Crystal & Symmetry & Method & Ionization energy [eV] \\
\hline
AuPbAgO$_2$ (211) surface & C2/c & r2SCAN meta-GGA & 5.17 \\